Simulation summary

Crystal & Space group & System & Functional & Remark & Result \\
\hline
W & Im-3m, No. 229 & periodically ordered alloy containing 1 Pb_W per 16 W lattice sites, neutral W15Pb cell of symmetry Pm-3m & DFT (PBEsol) & - & mean lattice constant a (of the host's cell) 3.178 Å \\
InP & F-43m, No. 216 & periodically ordered alloy containing 1 C_In per 8 In lattice sites, neutral In7CP8 cell of symmetry R3m & RPBE & may be of another magnetic state & mean lattice constant a (of the host's cell) 5.910 Å; mean cell angle α (of the host's cell) 88.31 degrees; mean cell angle β (of the host's cell) 88.31 degrees; mean cell angle γ (of the host's cell) 88.31 degrees \\
Ru & P63/mmc & ordered alloy with Pd on 1 of 16 Ru sites, neutral Ru15Pd cell of symmetry P-6m2 & DFT (r2SCAN) & - & mean lattice constant a (of the host's cell) 2.707 Å; mean lattice constant c (of the host's cell) 4.273 Å \\
Ge & Fd-3m, No. 227 & periodically ordered alloy containing 1 Ga_Ge per 16 Ge lattice sites, neutral Ge15Ga cell of symmetry F-43m & DFT (r2SCAN) & - & mean lattice constant a (of the host's cell) 5.682 Å \\
NTi & Fm-3m, No. 225 & periodically ordered alloy containing 1 Fe_Ti per 8 Ti lattice sites, neutral Ti7FeN8 cell of symmetry Fm-3m & RPBE & - & mean lattice constant a (of the host's cell) 4.273 Å \\